First-principles data

clean C54-TiSi2(001) surface, MoO2Br2 adsorbed, 1.57 nm² periodic slab model | transition-state theory on r²SCAN+rVV10 (remark: not checked against measurements; includes a rearrangement of the surface; the slab has a lower form) | Arrhenius activation energy of molecular desorption (250 °C) 5.71 eV | log10 of the prefactor of molecular desorption in s⁻¹ (250 °C) 19.3 | log10 of the rate constant of molecular desorption in s⁻¹ (150 °C) -48.7 | log10 of the rate constant of molecular desorption in s⁻¹ (250 °C) -35.7 | log10 of the rate constant of molecular desorption in s⁻¹ (350 °C) -26.9 | log10 of the rate constant of molecular desorption in s⁻¹ (450 °C) -20.5
ZrCl4 adsorbed on Si(100)-(2×1) with one OH and one H per dimer, all OH on the same side of the row, molecularly adsorbed at 0.85 per nm² | RPBE-D3//r²SCAN+rVV10 (remark: not checked against measurements) | adsorption energy (negative if bound) -0.88 eV
amorphous InGaZnO4 (cooled at 270 K/ps), O atom (neighbours Zn at 1.93 Å (which has 4 O), Zn at 2.05 Å (4 O), In at 2.18 Å (6 O), In at 2.39 Å (6 O); 2.59 Å from the defect) at an O vacancy (charge 0; the missing O was bonded to 1 In, 1 Ga and 2 Zn; nearest metals Ga at 1.5 Å, Zn at 1.8 Å, In at 2.3 Å, Zn at 2.6 Å and Ga at 3.4 Å), 1 eV broadening, energy scale calibrated to ZnO's measured peak | r²SCAN with half a core hole (remark: such values missed their lab check; a learned potential made the glass; the structure isn't a minimum in HSE06; includes a lasting rearrangement of the glass) | onset of the O K-edge absorption (where the cross-section reaches 0.25 Mb) 531.01 eV | centroid of the O K-edge absorption (over 528 to 548 eV) 538.49 eV | peak energy of the O K-edge absorption (1st of 3 peaks) 533.7 eV | peak energy of the O K-edge absorption (2nd of 3 peaks) 537.9 eV | peak energy of the O K-edge absorption (3rd of 3 peaks) 541.1 eV
SiH4 adsorbed on the bare (110) facet of Cu, molecularly adsorbed at 0.93 per nm² | RPBE (remark: the same calculation in r2SCAN+rVV10 missed its lab check; at best metastable, as a reacted form is lower in r2SCAN+rVV10) | adsorption energy (negative if bound) -0.13 eV
low quartz (silicon(IV) oxide), hydrogen–fluorine defect pair (H_i–F_O), most stable geometry for each charge state | DD-r²SCAN (remark: the pair may not be bound; not checked against measurements) | lowest principal value of the elastic dipole (positive if it expands the crystal) (charge -2, Fermi level at the valence band top) 1.0 eV | middle principal value of the elastic dipole (positive if it expands the crystal) (charge -2, Fermi level at the valence band top) 4.8 eV | highest principal value of the elastic dipole (positive if it expands the crystal) (charge -2, Fermi level at the valence band top) 5.9 eV
amorphous Si3N4 surface with 4.3 NH2 nm⁻² and 4.3 NH nm⁻², reaction N-H* + Ru(tmm)(CO)3 → N-Ru(CO)3(tmm·H)* (Ru(tmm)(CO)3 = tricarbonyl(trimethylenemethane)ruthenium) at a full inhibitor layer of acetic acid (bound by AcOH + NH2* → C2H3O2* + NH3; 4.3 per nm²), less one molecule per cell,, surface cell area 1.16 nm², p = 10 Pa | transition-state theory on ωB97M-V//r²SCAN+rVV10 (remark: not checked against measurements; from a constrained structure, not a true saddle; its edge-sharing tetrahedra may be unusually reactive; one patch of a glass that a learned potential made; the slab has a lower form; the true top may be higher; with estimated vibrations) | log10 of the rate constant of the reaction from the adsorbed state in s⁻¹ (250 °C) -1.9
aqueous-phase [Ni(H2PO2)(H2O)5]+, octahedral, triplet, ligand bound by 1 O; ligand, in any protonation state: hypophosphite | ωB97M-V/SMD//B3LYP-D4 with no outer waters | HOMO energy -10.324 eV | LUMO energy (may be a diffuse state) 0.505 eV | continuum solvation energy -357.5 kJ/mol | dipole moment (about the center of mass) 14.49 D
the reaction CO2* → CO* + O* on Rh(211) | harmonic transition-state theory on r²SCAN+rVV10//rev-vdW-DF2 (remark: the same calculation in rev-vdW-DF2 missed its lab check on barriers; the slab's lower magnetic state isn't used) | log10 of the forward rate constant in s⁻¹ (200 °C) 6.2 | log10 of the forward rate constant in s⁻¹ (300 °C) 7.4 | log10 of the forward rate constant in s⁻¹ (400 °C) 8.3 | log10 of the backward rate constant in s⁻¹ (300 °C, per site at unit coverages) 2.0 | log10 of the reaction probability per collision from the gas (300 °C) -0.3
Ge(100)-(2×1), with one F on each dimer atom, etch step (*Ge)2(*GeF)GeF + HF(g) → (*Ge)(*GeF)GeF2 + *GeH (HF breaking the Ge-Ge back bond), 1.28 nm² cell | transition-state theory on RPBE//r²SCAN+rVV10 (remark: r2SCAN+rVV10 missed its lab check on barriers) | log10 of the rate of crossing the barrier in s⁻¹ (from the gas at 1 Torr, per free site, 25 °C) -21.7 | log10 of the rate of crossing the barrier in s⁻¹ (from the gas at 1 Torr, per free site, 250 °C) -11.1 | log10 of the rate of crossing the barrier in s⁻¹ (from the gas at 1 Torr, per free site, 600 °C) -5.3
isolated neutral Mg–Cs atom pair, different orbitals for different spins, lowest state found | scalar-relativistic ωB97M-V (remark: unlike r2SCAN's) | net number of unpaired spins (0.9 Å apart) 1
an adlayer of SiCl on Ni/Si-terminated NiSi(010) (axes b < a < c), 1.16 nm² cell | RPBE//rev-vdW-DF2 (remark: not checked against measurements; the surface itself rearranges) | mean formation energy per adsorbate (10.4 per nm², against SiH4(g), HCl(g) and H2(g)) -0.59 eV
LuPdIn (P-62m, no. 189), Fuchs–Sondheimer p = 0, no grain-boundary scattering, averaged over orientations | RPBE + a Boltzmann size-effect model (remark: not checked against measurements; its bulk resistivity comes from a calculation that missed its lab check) | thin-film resistivity at 295 K (5 nm thick) 67.6 μΩ cm | thin-film resistivity at 295 K (10 nm thick) 56.8 μΩ cm | thin-film resistivity at 295 K (20 nm thick) 51.4 μΩ cm | thin-film resistivity at 295 K (50 nm thick) 48.4 μΩ cm
formation of Mo(NH2)* and H2O* from Mo(H2O)(NH2)* on the Mo/N-terminated (001) facet of β-phase Mo2N | optB88-vdW//rev-vdW-DF2 (remark: this method puts whole depositions too far uphill) | reaction energy (each species adsorbed separately) 0.27 eV
amorphous oxide of In and Zn in the atomic ratio 1:1, In atom (with a share of the trapped electrons; neighbours O at 2.15, 2.17, 2.28 and 2.40 Å; nearest metal In at 2.83 Å; 1.9 Å from the defect) at an O vacancy (charge 0; the missing O was bonded to 3 In; nearest metals In at 1.8 Å, In at 1.9 Å, In at 2.7 Å, Zn at 3.0 Å and Zn at 3.3 Å) | r2SCAN (remark: such values missed their lab check, which had only other elements; a learned potential made the glass) | quadrupole coupling C_Q of ¹¹⁵In -251 MHz | field-gradient asymmetry η 0.55
Ge (Fd-3m) with B on 0.781% of the Ge sites (3.4×10²⁰ cm⁻³), periodic array of neutral dopants, at the undoped r2SCAN lattice, conduction band edge taken at L | r2SCAN (remark: the same calculation in HSE06 missed its lab check) | change from spin-orbit coupling in the optical effective mass (undoped host with as many holes in rigid bands) 18 %
titanium carbosilicide MAX phase, structure optimized with r2SCAN | LAK + Boltzmann transport with a constant mean free path (remark: not checked against measurements) | transverse orbital magnetoresistance Δρ/ρ (averaged over three axes, with field times mean free path at 100 T nm) 0.99 % | transverse orbital magnetoresistance Δρ/ρ (averaged over three axes, with field times mean free path at 1000 T nm) 20 % | longitudinal orbital magnetoresistance Δρ/ρ (averaged over three axes, with field times mean free path at 100 T nm) 0.33 % | longitudinal orbital magnetoresistance Δρ/ρ (averaged over three axes, with field times mean free path at 1000 T nm) 5.2 %
amorphous HfO2 surface with an OH density of 6.7 nm⁻², reaction O-H* + Hf(NMe2)4 → O-Hf(NMe2)3* + HNMe2 (Hf(NMe2)4 = tetrakis(dimethylamido)hafnium) at a full inhibitor layer of (diethylamino)trimethylsilane (bound by SiMe3(NEt2) + H* → SiC3H9* + C4H11N; 2.5 per nm²), less one molecule per cell,, 1.19 nm² periodic slab model | r²SCAN+rVV10 (remark: not checked against measurements; from a constrained structure, not a true saddle; one patch of a glass that a learned potential made; the top may be a constrained point on the way into the layer) | transition-state energy (relative to the separated reactants) -0.87 eV | shift of the transition-state energy by the inhibitor (inhibited less uninhibited surface, each at its best site) 1.18 eV
near-interface As-Ga3 dangling bond for HfO2 on GaAs(110), 1.3 Å into the GaAs from interface 1, the upper (110) face of GaAs against HfO2, total charge 0, reaction: As• + H2 → As-H + H | HSE06 (remark: one path at one site in one model; the released atom ends up bonded, not free; an end point may not be fully relaxed; not checked against measurements) | reverse barrier 0.11 eV
4H-SiC (P63mc), interstitial Pt, net spin 0 μB at charge +2 and 1 μB at charge +1 | DD-r²SCAN | mass-weighted displacement ΔQ between the charge states (+2/+1) 3.06 amu^½ Å | largest displacement of an atom between the charge states (+2/+1) 0.37 Å
intact N2 molecule in the interstitial space of amorphous In–Ga–Zn oxide (In/Ga/Zn = 1/4/1), EF at the conduction band minimum, N2 gas reservoir, average for sites adjoining voids | DD-PBE0 (remark: a learned potential made the glass; not checked against measurements; without dispersion) | formation energy (charge 0) 1.41 eV
wurtzite Al0.67Sc0.33N(0001) film sandwiched between Ti-terminated TiC(111) electrodes under short-circuit conditions, thickness = 8 cation planes, lower-concentration cation in ordered zigzag chains, misfit strain applied to the rock-salt TiC electrodes, abrupt interfaces and a single domain assumed | r²SCAN+rVV10 (remark: not checked against measurements; the electrode is strained by up to 7.1%; a band edge is near the Fermi level in r2SCAN+rVV10, so carriers may spill into the film) | out-of-plane zero-field polarization of the structure in the film's middle (counted from the layered hexagonal structure) 104.1 μC/cm² | electric displacement field in the film's middle 102.7 μC/cm²
hydroxylated (0001) surface of α-Al2O3 at a bridging OH coverage of 15.3 nm⁻², band of the bend of OH bonded to two Al (the 3rd highest in wavenumber of 4 such; 2 modes per cell) at the reacting site before the step O-H* + SiMe3Cl → O-SiMe3* + HCl, slab model with a cell area of 1.4 nm² | PBEsol (remark: such values missed their lab check in r2SCAN+rVV10; less sure, as it couples to atoms that were held) | harmonic wavenumber (intensity-weighted mean) 779 cm-1
initially bare anatase TiO2(101), after replacing 1.7 O per nm² by S, reaction O(surface) + H2S(g) → S(surface) + H2O(g), in-plane supercell area: 1.16 nm2 | RPBE//r²SCAN+rVV10 (remark: not checked against measurements) | mean reaction energy (from zero up to this coverage) 0.38 eV | mean reaction energy (from 0.9 per nm² up to this coverage) 0.39 eV
polar orthorhombic (Pca21) Hf0.5Zr0.5O2 with Mo on 12.5% of the cation sites and compensating vacancies on 6.25% of the cation sites, stress-free, one quasi-random Zr14Hf12Mo4O64 cell | r²SCAN+rVV10 | effective coordination number of O 2.8 | mean bond length of O 2.060 Å
wurtzite Al0.83Sc0.17N with La on 8.33% of the cation sites, stress-free, one quasi-random Al36Sc8La4N48 cell | r2SCAN (remark: not checked against measurements) | lattice constant a 3.261 Å | lattice constant c 5.101 Å
Ir(111), with a quarter layer of O in fcc hollows (2×2), F atom (bonded to B, and to Ir of the surface) of intact adsorbed BF3, coverage 0.98 per nm² | r²SCAN ΔSCF on r²SCAN+rVV10 geometries (remark: its lab check passed, but had no case like this; a bond of the surface opens) | core-level F 1s binding energy (from the Fermi level, calibrated to one measured line) 684.33 eV
YBi2Cu2O4Se2 (I4/mmm), r2SCAN structure | r²SCAN + SOC | ballistic conductance per area (across the (001) plane) 0.0278 ×10¹⁵ S/m² | ballistic conductance per area (across the (100) plane) 0.202 ×10¹⁵ S/m² | ballistic conductance per area (across the (110) plane) 0.189 ×10¹⁵ S/m² | ballistic conductance per area (across the (101) plane) 0.199 ×10¹⁵ S/m² | ballistic conductance per area (across the (111) plane) 0.188 ×10¹⁵ S/m²
the gas-phase dissociation WCl(NH2) → W(NH2) + Cl | r²SCAN-D4//ωB97X-D3(BJ) (remark: not checked against measurements; a ground state's spin is unsure) | bond dissociation energy at 0 K 5.01 eV
gas-phase reaction HfFCl3 → HfFCl2 + Cl | a collision-limit estimate on ωB97M(2)//PBE0-D3(BJ) (remark: not checked against measurements) | log10 of an upper bound on the high-pressure rate constant in s⁻¹ (200 °C) -38.4 | log10 of an upper bound on the high-pressure rate constant in s⁻¹ (300 °C) -28.7 | log10 of an upper bound on the high-pressure rate constant in s⁻¹ (400 °C) -21.9
gas-phase dipolar dissociation e⁻ + GaO → Ga⁺ + O⁻ + e⁻ | CCSD(T)//ωB97X-D3(BJ) (remark: not checked against measurements) | thermochemical threshold energy at 0 K 8.72 eV
dissociation of adsorbed MoF6 into adsorbed MoF5 and F on F-precovered Mo(110) (10.7 F atoms per nm²), periodic surface cell of 1.12 square nanometres | optB88-vdW//rev-vdW-DF2 (remark: the same calculation in rev-vdW-DF2 missed its lab check on clean surfaces' barriers; the layer has a lower arrangement that the search missed; the layer rearranges into a higher form than its reference, and a lower one may exist; any barrier to entering the layer is left out; DFT didn't follow the whole path) | energy of the transition state relative to the gas-phase reactant -1.62 eV
reaction Rh(Cp)* → Rh* + (Cp)* on Al/Rh-terminated RhAl(110) | harmonic transition-state theory on r²SCAN+rVV10//rev-vdW-DF2 (remark: the same calculation in rev-vdW-DF2 missed its lab check on barriers; a much lower path may exist; DFT didn't follow the whole path) | log10 of the forward rate constant in s⁻¹ (200 °C) -7.8 | log10 of the forward rate constant in s⁻¹ (300 °C) -4.2 | log10 of the forward rate constant in s⁻¹ (400 °C) -1.7 | log10 of the backward rate constant in s⁻¹ (300 °C, per site at unit coverages) 3.8